LAK on r2SCAN geometries predicts that GaAlAs$_{2}$ in the P-4m2 structure with 3.12% substitution of As by Se (6.8×10²⁰ cm⁻³) (long-range-ordered alloy, regularly spaced neutral dopants, constrained to the pristine r2SCAN cell, no SO coupling) (remark: the same calculation in HSE06 missed its lab check) has an absorption-edge blueshift of the pristine host in the rigid-band approximation (RBA) at equivalent electron doping of 0.254 eV, a Drude effective mass of the dopant-free host with as many conduction electrons, modelled with rigid bands of 0.354 m_0 and an unscreened plasma frequency ħω_p (rigid-band model of the undoped host, same electron density) of 1.63 eV.
rev-vdW-DF2 predicts that a single Ir adatom on Si(111) passivated by one CH$_{3}$ per top-layer Si atom (non-reacted adsorption configuration) (remark: the same calculation in r2SCAN+rVV10 missed its lab check; may include a change of the surface itself; an atom lies within the surface) has an adsorption energy relative to the isolated gas-phase atom (positive = exothermic) of 5.74 eV.
PBE0-D3(BJ)/SMD//B3LYP-D4 predicts that the aqueous cleavage of the Si-Si bond of SiF3-Si(SiH3)(GeH3)2 (a cluster model of SiGe) by HF2⁻ (3 further explicit waters, etchant at 1 mol/L, associative path) (remark: this method missed its lab check; a lower path may exist) has an activation free energy at 25 °C (largest rise from the reactants or any earlier minimum) of 40.0 kJ mol⁻¹ and a log10 of the reaction rate per bond in 1/s from the Eyring equation at 25 °C with 1 M etchant of 5.8.
DD-PBE0 gives the F dopant at the O site of amorphous In-Ga-O with cation ratio In:Ga = 1:5 (at an O site with original bond lengths of 1.85 and 1.86 Å (Ga–O) and 2.18 Å (In–O)) (remark: a learned potential made the glass; not checked against measurements; one site in one model) a Fermi level, counted upwards from the conduction band minimum, at which the ion takes two electrons and parts into a neutral O vacancy and a distant ion (charge +1) of -0.23 eV.
RPBE on r2SCAN geometries predicts that Nb migration by the vacancy mechanism in Hf in P63/mmc (on Hf's site, paired with a vacancy of Hf) (remark: the same calculation in r2SCAN missed its lab check on differences between solutes) has an activation energy for diffusion including vacancy formation, thermal equilibrium vacancies of 2.91 eV and an activation energy of diffusion at a fixed vacancy concentration of 0.67 eV.
r2SCAN ΔSCF on r2SCAN+rVV10 geometries predicts that a Cl atom (in Cl3Si; bonded to Si, and to Hf of the surface) of reacted SiCl4 (split into Cl3Si (on Hf and O) and Cl (on Hf)) on bare monoclinic HfO2(001) (coverage 0.95 per nm²) (remark: its lab check passed, but had no case like this; the surface is metastable, as it has a lower form; includes a rearrangement of the slab; other products may be lower) has a Cl 2p3/2 core-level binding energy (CLBE, from the surface's pre-adsorption vacuum level, aligned to one measured peak) of 205.99 eV.
RPBE//rev-vdW-DF2 predicts that SiH$_{3}$CH$_{3}$ adsorbed on Si-terminated Mo$_{3}$Si(110) precovered with 17.7 F per nm² (surface cell area 1.35 nm²) (remark: the same calculation in rev-vdW-DF2 missed its lab check on clean surfaces; the surface itself rearranges) has an E$_{ads}$ (negative if bound) of 0.12 eV.
HSE06 on r2SCAN+rVV10 geometries predicts that Pca2₁ ZrO$_{2}$ with 6.25% Er on cation sites, compensated by vacancies on 1.56% of O sites ((001) film under +2% biaxial strain, one quasirandom Zr$_{30}$Er$_{2}$O$_{63}$ supercell, lowest of the unconstrained polarization-reversal paths found, 32 f.u. reversed) (remark: 4f levels left out) has a calculated band gap (at the transition state) of 4.95 eV.
harmonic transition-state theory on RPBE//rev-vdW-DF2 gives the reaction AlCl3* → AlCl2* + Cl* on Al/Co-terminated CoAl(110) precovered with 14.3 Al per nm² (0.91 nm² cell) (remark: may be too fast, as any rise to the separated fragments isn't counted) a log₁₀ of the forward rate constant k$_{f}$ (s⁻¹) at 200 °C of 11.4, a log₁₀ of the forward rate constant k$_{f}$ (s⁻¹) at 300 °C of 11.7, a log₁₀ of the forward rate constant k$_{f}$ (s⁻¹) at 400 °C of 11.8 and a log₁₀ of the surface reaction probability per collision from the gas phase at 300 °C of 0.0.
HSE06 on r2SCAN geometries predicts that an O atom (bonded to 2 In and 2 Zn; 2.61 Å from the defect) at an O vacancy (charge +2; the missing O was bonded to 2 In and 1 Zn; nearest metals Zn at 2.3 Å, In at 2.3 Å, In at 2.5 Å, Zn at 3.0 Å and Zn at 3.1 Å) in amorphous InZnO_x (In/Zn = 5/1) (remark: such values missed their lab check; a learned potential made the glass) has a ¹⁷O quadrupole coupling C_Q (eQV_zz/h) of 1.53 MHz.
DD-PBE0 on HSE06 geometries gives the Al$_{\mathrm{Mg}}$–Sc$_{\mathrm{Mg}}$ complex in rock-salt magnesium monoxide (charge +1, spin 1/2, about C2v symmetry, nucleus: O with 1 Al at 1.96 Å and 5 Mg at 2.10 to 2.23 Å, 4.62 Å from the atom with the most spin, mean of 2 alike) an isotropic ¹⁷O hyperfine constant A$_{iso}$ of -3.54 MHz, an A$_{dip}$(¹⁷O) (A∥ = A$_{iso}$ + 2A_dip) of -0.25 MHz, an electric quadrupole interaction constant eQV_zz/h of O-17 of -1.62 MHz and an integrated spin magnetization in the atom's Voronoi volume of 0.002 electrons.
PBE0-D3(BJ) predicts that the gas-phase reaction TaH(OMe)4 → Ta(OMe)3 + MeOH (remark: not checked against measurements) has a reaction entropy at 298 K and 1 bar of 193 J/(mol K).
DFT-r2SCAN predicts that InN in P63mc (wurtzite structure, in shear on (0001) along [2-1-10], other stresses relaxed) has a Cauchy shear stress at 21% shear strain of 8.45 GPa, a Cauchy shear stress at 24.5% shear strain of 8.97 GPa, a Cauchy shear stress at 28% shear strain of 9.05 GPa, a Cauchy shear stress at 29.8% shear strain of 8.93 GPa and a Cauchy shear stress at 31.5% shear strain of 8.60 GPa.
r2SCAN with HSE06 band edges predicts that Ru$_{\mathrm{Zn}}$ in orthorhombic magnesium zinc oxide MgZnO$_{2}$ in Pmc2$_{1}$, no. 26 (atomically ordered alloy) (remark: less sure for a partly filled d or f shell; the host's gap may be too narrow) has a (2+/+) level relative to the valence band maximum of 1.99 eV, a (2+/+) level's depth below the conduction band minimum of 1.88 eV, a (+/0) level relative to the valence band maximum of 2.67 eV and a (+/0) level's depth below the conduction band minimum of 1.20 eV.
HSE06 on r2SCAN geometries predicts that a Zn atom (bonded to 4 O; 3.77 Å from the defect) at an O vacancy holding one H (charge +1; as H on metal; the missing O was bonded to 2 In and 1 Ga; nearest metals Ga at 1.8 Å, In at 2.1 Å, In at 2.6 Å, In at 3.2 Å and In at 3.7 Å) in amorphous mixed oxide of indium, gallium and zinc in the atomic proportions 3:1:1 (remark: such values missed their lab check; a learned potential made the glass) has a ⁶⁷Zn quadrupole coupling constant (C_Q) of 32.7 MHz.
r2SCAN ΔSCF predicts that C on P's site next to O on P's site in zinc-blende InP in F-43m (charge 0, atom: In with 1 C at 2.18 Å and 2 P at 2.55 to 2.56 Å, 2.2 Å from the defect) (remark: such values missed their lab check, which had only other elements; one k-point can split like atoms by about 0.3 eV) has an In 3d core-level shift relative to the perfect crystal of 0.28 eV, an initial-state term of ΔE$_{B}$(In 3d) (defective minus perfect crystal) of 0.24 eV and a final-state term of the In 3d CLS (referenced to the defect-free bulk) of 0.04 eV.